Formula & Symmetry & Method & Remark & Result \\
\hline
tetragonal Bi$_{2}$MnTi$_{4}$ & I4/mcm, no. 140 & the RPA on formation and cohesion (on r2SCAN's orbitals) & from hcp Ti and α-Mn & formation energy by the RPA -0.256 eV per atom \\
monoclinic Au$_{2}$SiS$_{3}$ & P2$_{1}$/c, no. 14 & r2SCAN & - & calculated least direct gap 2.34 eV \\